Calculated properties

r2SCAN run on CrMnIr6 in P4/mmm finished: compression modulus = 307 GPa
r2SCAN run on MgIr5Zn6 in Immm, Ir-193 Mossbauer data finished: average Mössbauer isomer shift (IS) referenced to iridium metal = -1.10 mm/s